Calculated properties

## Au5ZrSb (space group P4/mmm, no. 123)
HSE06 results
ΔHf: -0.1 eV per atom

## InGa2AlP2As2 (space group Cm)
LDA results
remark: doubtful: it includes the strain energy of another functional's geometry
ΔHf: -0.3 eV per atom

## HgAg2I4 (space group I-42m, no. 121)
BEEF-vdW results
ΔHf: -0.5 eV per atom

## SnIn5 (space group C2/m, no. 12)
BEEF-vdW results
remark: doubtful: it includes the strain energy of another functional's geometry
ΔHf: 0.1 eV per atom

## RbGeO6I (space group P312, no. 149)
LAK results
ΔHf: -1.3 eV per atom

## Cd2Mg2Se3S (space group P1, no. 1)
r2SCAN results
ΔHf: -1.1 eV per atom

## InPd2Sr (space group R-3m, no. 166)
BEEF-vdW results
ΔHf: -0.6 eV per atom

## ordered Mg0.8Cd0.2Te (space group I-4m2, no. 119)
TPSS results
ΔHf: -0.8 eV per atom

## NiAs-type CuSn (space group P63/mmc, no. 194)
LDA results
ΔHf: 0.0 eV per atom

## NaRbH2Cl4 (space group I422, no. 97)
SevenNet-0 (machine-learned potential) results
ΔHf: -1.2 eV per atom

## NiIrLa2 (space group R3m, no. 160)
r²SCAN+rVV10 results
ΔHf: -0.4 eV per atom

## MoZrSi6 (space group P4/mmm, no. 123)
HSE06 results
ΔHf: 0.1 eV per atom

## Sc2Mn2Ni3Ru (space group Fmmm)
PBEsol results
ΔHf: -0.2 eV per atom

## AuHf4C2As (space group P-6m2, no. 187)
PBEsol results
ΔHf: -0.9 eV per atom

## Cd4Se2STe (space group Pm, no. 6)
HSE06 results
ΔHf: -0.7 eV per atom

## Ag2RhSc (space group I4/mmm, no. 139)
r2SCAN results
ΔHf: -0.4 eV per atom